Within r²SCAN, orthorhombic Pt8Ce2P in No. 38 is found to have a mean net atomic charge of Ce from Bader analysis of 1.76 e, a mean net atomic charge of Pt from Bader analysis of -0.47 e and a mean net atomic charge of P from Bader analysis of 0.23 e.